DFT results

Q: What does optB88-vdW//rev-vdW-DF2 give for an adlayer of atomic Al on Al/Cu-terminated η2-CuAl(001) (axes b < c < a) (1.23 nm² cell) (remark: not checked against measurements)?
A: The adsorbate formation energy averaged over the layer, 0.8 nm⁻², taking Al(s) as the zero of energy for Al is 0.03 eV, the adsorbate formation energy averaged over the layer, 2.4 nm⁻², taking Al(s) as the zero of energy for Al is -0.08 eV, the adsorbate formation energy averaged over the layer, 4.1 nm⁻², taking Al(s) as the zero of energy for Al is -0.07 eV, the adsorbate formation energy averaged over the layer, 6.5 nm⁻², taking Al(s) as the zero of energy for Al is -0.07 eV, the adsorbate formation energy averaged over the layer, 8.1 nm⁻², taking Al(s) as the zero of energy for Al is -0.06 eV and the adsorbate formation energy averaged over the layer, 10.6 nm⁻², taking Al(s) as the zero of energy for Al is -0.06 eV.